Calculations on a surface Mo atom (bonded to 2 O and 10 Mo, and to N of the adsorbate; 1.1 Å below the adsorbate-free surface's top heavy atom) beside intact adsorbed Zr(NMe2)4 on Mo(110) with one threefold-site O atom per two top-layer Mo atoms (2×1 periodicity) (coverage = 0.89/nm2) with r2SCAN on r2SCAN+rVV10 geometries (remark: partly dissociated, with a bond stretched by over 18%) yield a Mo Bader charge (ground state) of 0.63 e and a final-state Bader charge of Mo, including the core-hole charge of 0.17 e.